Within LDA, substitutional F on the O site (5-fold site) in güggenite (Cu$_2$MgO$_3$) (8.33% F substitution) is found to have an electronic DOS in a window of about ±0.4 eV centered on the Fermi energy of 0.385 states/eV per atom.

Within PBEsol, substitutional Ag on the Cu site in monoclinic SnCu$_2$Te$_3$ in Cm, #8 (1/10 substitution) is found to have an electronic DOS in a window of about ±0.4 eV centered on the Fermi energy of 0.234 states/eV per atom.

Within r2SCAN, tetragonal GaPt$_6$Y in P4/mmm, #123 is found to have an electronic DOS in a window of about ±0.4 eV centered on the Fermi energy of 0.576 states/eV per atom.

Within r2SCAN, a neutral Nb vacancy (site 2 of 2) in monoclinic Nb$_3$Ti$_4$N$_7$ in C2/m, #12 (calculated in a cell of 42 atoms) is found to have an electronic DOS in a window of about ±0.4 eV centered on the Fermi energy of 0.346 states/eV per atom.